Calculated properties

F on O's site in amorphous InGaZnO4 of low density (4.75 g/cm³), mean over sites by HSE06 (relaxed in HSE06) (remark: a learned potential made the glass; not checked against measurements; a lower hop is often missed; one hop doesn't show how mobile it is) → lowest single-jump migration energy of F (charge +1) 1.62 eV